Simulation summary

At the DFT-r2SCAN level, the (10-10) surface of In2AlPAs2 in P-3m1 (6.7 Å film) shows a surface energy γ of 0.4 J/m².

At the rVV10 level, the (11-20) surface of TaSnSe2 in P-6m2 (10.2 Å film) (remark: doubtful: it includes the strain energy of another functional's geometry) shows a surface energy γ of 0.9 J/m².

At the SevenNet-l3i5 (machine-learned potential) level, the (10-10) surface of Sc3GaO in P63/mmc (21.0 Å film) shows a surface energy γ of 1.1 J/m².

According to MACE-MPA-0 (machine-learned potential), the (110) surface of RhCo3 in P4/mmm (5.4 Å film) has a surface energy γ of 2.4 J/m².

At the r²SCAN+rVV10 level, InAlTe3(010) in P2_1/c (16.2-Å-thick slab) shows a surface energy γ of 0.3 J/m².

According to EAM (force field), Zr2Co2Au(100) in P4/mbm (3.4-Å-thick slab) has a surface energy γ of 1.9 J/m².

According to WC, SrSbO2Cl(110) in P2_1/m (10.5-Å-thick slab) (remark: doubtful: it includes the strain energy of another functional's geometry) has a surface energy γ of 0.5 J/m².

At the DFT (LDA) level, Ni2ZnAl2(0001) in P-3m1 (9.7-Å-thick slab) (remark: doubtful: it includes the strain energy of another functional's geometry) shows a surface energy γ of 1.8 J/m².